Calculated properties

Formula; System; Theory; Remark; Result
reaction of adsorbed NH₃ with adsorbed Cl to form adsorbed NH₂ and adsorbed HCl on the Al-terminated (110) facet of Al₃Ti; -; harmonic transition-state theory on r2SCAN+rVV10//rev-vdW-DF2; "the same calculation in rev-vdW-DF2 missed its lab check on barriers; a lower minimum lies just before the saddle"; "base-10 logarithm of the per-site forward rate constant in s⁻¹ at 200 °C and unit coverages -2.6; base-10 logarithm of the per-site forward rate constant in s⁻¹ at 300 °C and unit coverages -0.1; base-10 logarithm of the per-site forward rate constant in s⁻¹ at 400 °C and unit coverages 1.7"
the gas-phase ion-pair formation e⁻ + C2F3Br → CFBrCF⁺ (rearranged) + F⁻ + e⁻; parent molecule: bromotrifluoroethylene; CCSD(T)//ωB97X-D3(BJ); "not checked against measurements; a ground state's spin is unsure"; 0 K thermochemical threshold energy 11.59 eV
bare Cu(111) slab; "reaction PhNMe2 → C8H10N* + H* (by C-H scission; PhNMe2 = N,N-dimethylaniline), 0.88 nm² of surface per supercell"; optB88-vdW//r2SCAN+rVV10; r2SCAN+rVV10 missed its lab check on barriers; "ΔE‡ (from the adsorbed state) 1.17 eV; apparent barrier (transition state vs. separated reactants) 0.08 eV"
otherwise clean GaN(10-10); "band of the bend of GaH bonded to three N (mixed with the skeletal bend at NH bonded to three Ga; one mode per cell) at the reacting site before the step H* + H* → H2(g) (at two bonded surface atoms (Ga-H and N-H)), 1.3 nm² cell"; GGA-PBEsol; "not checked against measurements; rough, from few k-points"; IR band intensity per simulation cell (sum over both field directions parallel to the surface) 8.6 km/mol